crystal, space group, case, functional, remark, result
Li₆Bi₂O₇ (lithium bismuth oxide), "P2₁/c, monoclinic", -, DFT-r2SCAN, -, total magnetic moment per atom 0.00 Bohr magnetons per atom
RuIn₂ intermetallic, "P4/mmm, tetragonal", -, DFT-r2SCAN, -, ΔE_f -0.17 eV atom⁻¹
PrMnO₄ (praseodymium manganese oxide), "P2₁/c, monoclinic", -, DFT-r2SCAN, -, ΔE_f -2.58 eV atom⁻¹
La₄NiSn₈ intermetallic, "Pmm2, orthorhombic", -, r2SCAN+rVV10, -, ΔE_f -0.74 eV atom⁻¹
Y₂MgGe₂ (yttrium magnesium germanide), "Cmmm, orthorhombic", (101) surface, DFT-r2SCAN, -, workfunction 3.71 eV
Y2MnCo2, Immm, -, the study of a magnetic slab (r2SCAN), -, m_surf − m_bulk for the most magnetic element 0.08 μB
Mg3HgTe4, P-43m, -, DFT-HSE06, -, ΔE_f -0.85 eV atom⁻¹
Mg₂SeS, "R3m, rhombohedral", (01-18) surface, r2SCAN+rVV10, -, surface energy σ 0.69 J/m2
Sc₃₁CrAg₃₂ intermetallic, "Im-3m, cubic", -, DFT-PBEsol, -, crystal density 6.60 g/cm3; formation energy with respect to competing phases 26 meV atom⁻¹; DOS at the Fermi level 0.76 per eV per atom
pyrochlore Er₂Ti₂O₇, -, -, r2SCANh, 4f moments left out, total magnetic moment per atom 0.00 Bohr magnetons per atom
SrCaTiNbO₆, "F-43m, cubic", (110) surface, r2SCAN+rVV10, -, surface energy σ 1.50 J/m2
BiGa₇(BF₄)₈, "I-42m, tetragonal", -, DFT-r2SCAN, -, ΔE_f -2.57 eV atom⁻¹
Bi₁₇In₆AsO₃₆, "P1, triclinic", (100) surface, DFT-r2SCAN, perhaps lowered by a distortion, surface energy σ 0.43 J/m2
rock salt CaSe, "Fm-3m, cubic", interstitial He, DFT-r2SCAN, in a cell of 16 atoms, single-atom helium binding energy in the host -1.15 eV; volume change on inserting one He atom 7.4 Å^3
SrAlSiN₃, "Pmn2₁, orthorhombic", -, r2SCAN+rVV10, -, hole self-trapping energy 0.21 eV; STH level depth 0.69 eV
AgCu₃In₄Te₈ (silver copper indium telluride), "P1, triclinic", interstitial Na, a hydrogen-like model (on r2SCAN+rVV10's band mass), a hydrogen-like estimate, defect donor level below the conduction band edge 0.01 eV; deepest defect level measured from the nearest band edge 0.01 eV
orthorhombic MgGeN2, Pna21, "(010) surface, atoms: as cut, against: GaN", "G0W0 from r2SCAN, with the vacuum from r2SCAN", -, G0W0 ionization potential 7.02 eV; EA (G0W0) 2.39 eV
LaScGe (lanthanum scandium germanide), "I4/mmm, tetragonal", -, DFT-PBEsol, -, "γ (most stable face and termination) 0.66 J/m2; Φ (lowest-energy face, lowest-energy termination) 2.32 eV"
Gd3Rh2Tl3, P-62m, (10-10) surface, DFT-r2SCAN, -, workfunction 3.66 eV
Mg5TeSe4, I-4m2, start: r²SCAN, GW (G0W0 from r2SCAN), -, calculated electronic band gap 3.69 eV
Zr₅Pb₃S (zirconium lead sulfide), "P6₃/mcm, hexagonal", -, DFT-r2SCAN, -, ΔE_f -0.77 eV atom⁻¹
ZrNbN (zirconium niobium nitride), "P4/nmm, tetragonal", neutral vacancy on the N sublattice, DFT-r2SCAN, -, change in net spin moment caused by a single vacancy 0.00 μB
LaCuOTe, "P4/nmm, tetragonal", -, DFT-r2SCAN, -, crystal density 7.02 g/cm3; formation energy with respect to competing phases 9 meV atom⁻¹; cohesive energy 5.32 eV atom⁻¹
LiGdP₄O₁₂, "C2/c, monoclinic", -, DFT-r2SCAN, -, ΔE_f -2.66 eV atom⁻¹
YPSe₄, "P-1, triclinic", -, DFT-HSE06, -, calculated E_g^dir 1.86 eV
Hf2Ti2N3, C2/m, dilute Tl solute, DFT-r2SCAN, -, heat of solution of thallium on the hafnium sublattice 4.86 eV; solution energy of Tl on the Hf site at saturation 4.86 eV; change in supercell volume on replacing one hafnium atom with thallium 6.1 Å^3
CeHfNi₂ intermetallic, "Amm2, orthorhombic", "(110) surface, nonmagnetic calculation", DFT-r2SCAN, -, workfunction 3.29 eV
BaPt4Ge2, P42/mnm, (100) surface, r2SCAN+rVV10, -, surface energy σ 1.02 J/m2
Cu2HgSiTe3Se, Cm, -, DFT-r2SCAN, -, ΔE_f -0.19 eV atom⁻¹
Zr₄Cu₂In₅ intermetallic, "P2/m, monoclinic", (10-1) surface, DFT-r2SCAN, "on (10−1), with the saddle 0.15 eV below the gas", H₂ dissociation barrier starting from the gas-phase molecule at the r2SCAN level 0 eV
AgScO₂ (silver scandium oxide), "P6₃/mmc, hexagonal", -, r2SCAN+rVV10, -, total magnetic moment per atom 0.00 Bohr magnetons per atom
Sr₂Fe₂O₅ (strontium iron oxide), "Fmmm, orthorhombic", (111) surface, the study of adsorption in HSE06+D4 (starting from r2SCAN's structures), -, OH adsorption energy (HSE06+D4) -0.82 eV